First-principles data

With HSE06 (partly with r²SCAN force constants) + T-matrix and Boltzmann transport, we obtain for the C_Ga defect in α-Ga₂O₃ (off-centre C configuration, q = +1, n_def = 1 × 10^20 cm^-3, phonon–electron scattering omitted) (remark: the same calculation in r2SCAN missed its lab check on dopants that give free carriers; the defect's scattering is probably a little low) a mean phonon scattering rate at 1.5 THz due solely to defect-induced IFC changes of 6.7 ns⁻¹, a mean phonon scattering rate at 2 THz due solely to defect-induced IFC changes of 21 ns⁻¹, a mean phonon scattering rate at 3 THz due solely to defect-induced IFC changes of 120 ns⁻¹, a mean phonon scattering rate at 4 THz due solely to defect-induced IFC changes of 150 ns⁻¹, a mean phonon scattering rate at 6 THz due solely to defect-induced IFC changes of 160 ns⁻¹ and a mean phonon scattering rate at 8 THz due solely to defect-induced IFC changes of 180 ns⁻¹.
Calculations on the Li_Si defect in 4H-SiC (4H phase, silicon k position, q = -3, 1×10²⁶ defects/m³, no scattering by free electrons or holes) with PBEsol (partly with r²SCAN force constants) + T-matrix and Boltzmann transport (remark: the same calculation in r2SCAN missed its lab check on dopants that give free carriers; the defect's scattering is probably a little low) yield a mean phonon scattering rate at 2 THz due solely to defect-induced IFC changes of 0.19 ns⁻¹, a mean phonon scattering rate at 3 THz due solely to defect-induced IFC changes of 0.98 ns⁻¹, a mean phonon scattering rate at 4 THz due solely to defect-induced IFC changes of 3.8 ns⁻¹, a mean phonon scattering rate at 6 THz due solely to defect-induced IFC changes of 180 ns⁻¹, a mean phonon scattering rate at 8 THz due solely to defect-induced IFC changes of 110 ns⁻¹ and a mean phonon scattering rate at 12 THz due solely to defect-induced IFC changes of 130 ns⁻¹.